{"compound": "Nb2HfScC4", "space_group": "R3m, rhombohedral", "method": "r²SCAN", "crystallographic density Dx [g/cm3]": 8.01, "formation energy with respect to competing phases [meV per atom]": 44, "E_coh per atom [eV/atom]": 7.49, "density of states at the Fermi level [per eV per atom]": 0.27}